Computed values

r2SCAN+U run on tetragonal Lu6V5SiO24 in #119 finished: heat of formation = -3.16 eV atom⁻¹
r²SCAN run on cubic Mn8Fe3H22 in #215 finished: average volume per atom = 7.2 A^3/atom
PBEsol run on rhombohedral BaPdPt2(0001) surface in #166 finished: WF = 2.27 eV
PBEsol run on monoclinic NiCu47Ge6 in #6 finished: bulk modulus K = 158 GPa
r²SCAN run on triclinic MgSc8In22TcS48 in #1 finished: density = 4.32 g/cm3, formation energy ΔEcp relative to the most competing phases = 57 meV/atom, atomisation energy per atom = 4.03 eV atom⁻¹
r²SCAN run on tetragonal ScMoGe in #129 finished: density = 6.69 g/cm3, atomisation energy per atom = 5.07 eV atom⁻¹, DOS at the Fermi level = 0.732 per eV per atom
r2SCAN+rVV10 run on tetragonal HfTe in #129 finished: average volume per atom = 24.7 A^3/atom
r2SCAN+rVV10 run on monoclinic Lu5Bi3S12 in #11 finished: density = 6.28 g/cm3, formation energy ΔEcp relative to the most competing phases = 87 meV/atom, atomisation energy per atom = 4.92 eV atom⁻¹
r²SCAN run on tetragonal Pa3Pt in #132, without spin polarization finished: heat of formation = -0.19 eV atom⁻¹
HSE06 run on orthorhombic Be3WN4 in #31 finished: average volume per atom = 8.8 A^3/atom
r²SCAN run on orthorhombic BaIrIn4(0 1 1) surface in #51 finished: WF = 2.61 eV
PBEsol run on trigonal Hf2Ru(11-20) surface in #164 finished: WF = 4.19 eV
G0W0 from r2SCAN (with r2SCAN's spin-orbit coupling added) run on monoclinic Bi3SbS6 in #6 finished: calculated lowest direct energy gap at the G0W0 level including spin–orbit interaction = 1.30 eV, calculated G0W0+SOC direct–fundamental gap difference = 0.04 eV
r2SCAN+rVV10 run on monoclinic CsK(SH)(SeH) in #11 finished: density = 2.85 g/cm3, formation energy ΔEcp relative to the most competing phases = 37 meV/atom, atomisation energy per atom = 2.89 eV atom⁻¹
HSE06 run on WMoSe3S in P-6m2 finished: calculated smallest direct band-gap energy Eg,dir = 1.14 eV, bandgap calculated with spin–orbit coupling (SOC) = 0.82 eV, density = 6.80 g/cm3, formation energy ΔEcp relative to the most competing phases = 9 meV/atom
r²SCAN run on trigonal Zn9Mn9N17 in #156 finished: density = 6.22 g/cm3, formation energy ΔEcp relative to the most competing phases = 46 meV/atom, atomisation energy per atom = 3.80 eV atom⁻¹